Task: estimate the r²SCAN+rVV10//rev-vdW-DF2 result for the reaction Al(C2H5)2(acac)* → Al(C2H5)(acac)* + C2H5* on Al/Sc-terminated Al3Sc(111) (acac: acetylacetonate) (remark: the same calculation in rev-vdW-DF2 missed its lab check).
Answer: activation energy from the adsorbed reactant 1.17 eV and apparent activation barrier, referenced to the gas-phase reactant -0.40 eV

Q: What does PBE0-D3(BJ)/SMD//B3LYP-D4 give for the aqueous cleavage of the Si-C bond of Si(OH)3-CH=CH2 (a cluster model of a low-k film, as made or after a plasma) by HF2⁻ (3 further explicit waters, etchant at 1 mol/L, associative path) (remark: this method missed its lab check)?
A: The Gibbs energy of activation at 25 °C taken as the largest increase from the reactants or any preceding minimum is 119.7 kJ/mol and the per-bond log10 TST rate (rate in s⁻¹) for 1 M etchant at T = 25 °C is -8.2.

Q: What does RPBE ΔSCF on r²SCAN+rVV10 geometries give for a Cl atom (bonded to Ti of the surface) of reacted HCl (split into Cl (on Ti) and H (on Ti)) on bare TiN(100) (coverage 0.86 per nm²) (remark: its lab check passed, but had no case like this; other products may be lower)?
A: The Cl 2p3/2 core-level binding energy (CLBE, Fermi-level reference, aligned to one measured peak) is 198.03 eV.

Q: What does harmonic transition-state theory on optB88-vdW//rev-vdW-DF2 give for the reaction CHCHC* → CHC* + CH* on Ru(10-15) (remark: the same calculation in rev-vdW-DF2 missed its lab check on barriers)?
A: The log10(kf/s⁻¹) at 200 °C is -0.5, the log10(kf/s⁻¹) at 300 °C is 1.9, the log10(kf/s⁻¹) at 400 °C is 3.6 and the log10 of the reverse rate constant in s⁻¹ at 300 °C, per site at unit coverages is -1.6.

Task: estimate the r²SCAN ΔSCF result for a Mo monovacancy paired with a substitutional O impurity at the S site in 2H-molybdenum disulfide (2H polytype, at the measured lattice, charge -2, atom: S with 1 S at 2.04 Å and 2 Mo at 2.40 to 2.42 Å, 1.7 Å from the defect) (remark: such values missed their lab check, which had only other elements).
Answer: S 2p XPS chemical shift relative to the defect-free host 0.40 eV, initial-state component of the sulfur 2p XPS chemical shift, referenced to the defect-free host 0.34 eV and final-state contribution to the S 2p core-level shift relative to the perfect crystal 0.06 eV

Q: What does HSE06 on r²SCAN geometries give for an O atom (bonded to 4 In; 3.14 Å from the defect) at interstitial H (charge +1; as a hydroxyl; nearest metals Zn at 2.4 Å, Ga at 2.5 Å, Ga at 2.5 Å, In at 2.6 Å and In at 3.0 Å) in low-density a-InGaZnO₄ (ρ = 5.53 g/cm³) (remark: such values missed their lab check; a learned potential made the glass)?
A: The ¹⁷O NMR quadrupolar coupling parameter C_Q is 2.61 MHz.

Task: estimate the ωB97X-D3(BJ) result for gaseous SnH2Cl⁺ (singlet, cation of: chlorodihydridotin).
Answer: net Hirshfeld charge on the Sn atom 0.94 e, Hirshfeld charge per H atom 0.03 e and net Hirshfeld charge on the Cl atom 0.00 e

Task: estimate the DFT-r2SCAN result for a free-standing 0.42 nm diameter [001] nanowire of IrSi [Pnma] (6 atoms per repeat, as Ir3Si3).
Answer: fraction of bulk bonds broken in the ideal cut (bond cutoff 2.89 Å) 58 % and fraction of undercoordinated atoms in the ideal bulk-cut structure 100 %

Q: What does r²SCAN-D4//ωB97X-D3(BJ) give for gaseous P(NH2)2 (name: diamidophosphorus) (remark: not checked against measurements)?
A: The IP_vert is 6.83 eV, the adiabatic ionisation energy is 6.12 eV, the EA (adiabatic) is 0.17 eV and the negative-ion vertical detachment energy is 0.59 eV.

Q: What does r²SCAN on r²SCAN+rVV10 geometries give for one H2 molecule in normal-density amorphous SiO₂ generated by bond switching (at one cell's lowest site, centred 2.83 Å from the nearest atom of the undisturbed glass, closest contact H to O 2.53 Å) (remark: not checked against measurements; the glass is a bond-switching model)?
A: The incorporation energy relative to the isolated gas species (negative if bound) is -0.03 eV.

Q: What does rev-vdW-DF2//r²SCAN+rVV10 give for the removal of one surface atom as MoF4(g) on F/Mo(100) with 30.3 F atoms nm⁻² adsorbed on the originally clean surface (0.79 nm² cell) (remark: not checked against measurements; a rebuilt layer, which a real surface needn't reach; an upper bound; its electronic state is in doubt; r2SCAN+rVV10's magnetism here may be an artefact)?
A: The ΔE_removal at the most favorable site found, with any ligands drawn from the surface is 2.06 eV.

Q: What does RPBE ΔSCF on r²SCAN+rVV10 geometries give for a C atom (in C8H10O2Ru; bonded to 2 H, C and Ru; one of 2 alike) of reacted tricarbonyl(2,3-dimethylbutadiene)ruthenium (split into C8H10O2Ru (on W) and CO (on W)) on bare W(110) surface (coverage 0.88 per nm²) (remark: not checked against measurements; other products may be lower; a charge-transfer final state, so the main line may lie higher)?
A: The core-level C 1s binding-energy shift (relative to C bonded to 2 H, C and Ru in gaseous Ru(dmbd)(CO)3, after adding the adsorbate-free surface's work function) is -1.30 eV.

Q: What does transition-state theory on rev-vdW-DF2//r²SCAN+rVV10 give for the reaction O-H* + HfCp(NMe2)3 → O-Hf(C5H5)(NMe2)2* + HNMe2 (HfCp(NMe2)3 = (cyclopentadienyl)tris(dimethylamido)hafnium) at a full inhibitor layer of butylamine (bound by BuNH2 + OH* → C4H10N* + H2O; 4.2 per nm²) on a-HfO₂ with a surface OH coverage of 6.7 per nm² (1.19 nm² cell, gas at 10 Pa) (remark: not checked against measurements; a higher saddle may lie on the way; a spectator ligand has slipped on or left its metal; a surface atom is drawn up, over an unknown barrier; from a constrained structure, not a true saddle; one patch of a glass that a learned potential made; the separated products may be too high; the true top may be higher; with estimated vibrations)?
A: The log10(net TOF / s⁻¹) at 150 °C, without competing reactions is -37.7, the log10(net TOF / s⁻¹) at 250 °C, without competing reactions is -31.9 and the log10(net TOF / s⁻¹) at 350 °C, without competing reactions is -27.9.

Task: estimate the r²SCAN+rVV10 result for adsorbed SiH₂Cl₂ on a-Si₂N₂O with coverages of 1.7 nm⁻² NH₂, 3.4 nm⁻² OH and 3.4 nm⁻² NH (coverage 0.85 per nm², intact) (remark: one small patch, and a learned potential made the glass; the surface is metastable, as it has a lower form).
Answer: deformation energy of the substrate 0.02 eV, molecular deformation energy on adsorption 0.04 eV, adsorbate-surface interaction energy relative to the deformed fragments -0.56 eV, nonlocal dispersion contribution to the adsorption energy -0.27 eV, change in zero-point energy upon adsorption 0.03 eV and highest harmonic vibrational frequency of the adsorbate 2328 cm^-1

Q: What does r²SCAN+rVV10 give for the reaction MoF6 → MoF5* + F* on bare amorphous Al2O3 (1.11 nm² cell) (remark: not checked against measurements; one patch of a glass that a learned potential made)?
A: The final-state energy with products adsorbed, relative to reactants at infinite separation is -2.58 eV.

Q: What does ωB97M-V/SMD//B3LYP-D4 give for Ge–Si oxidation by HO₂⁻(aq) in SiGe modeled as the GeH₂(SiH₃)-SiH₃ cluster (1 further explicit water, etchant at 1 mol/L, multistep oxidation) (remark: this method missed its lab check; with so few waters the separated reactants lie too high, so the etchant seems too reactive; ωB97M-V's barriers for Ge and SiGe are far above those from measured etch rates)?
A: The Gibbs energy of activation at 25 °C taken as the largest increase from the reactants or any preceding minimum is 34.3 kJ/mol, the per-bond log10 TST rate (rate in s⁻¹) for 1 M etchant at T = 25 °C is 6.8 and the base-10 logarithm of the second-order rate constant per bond in L/(mol·s) from the Eyring equation at 25 °C and infinite dilution is 6.8.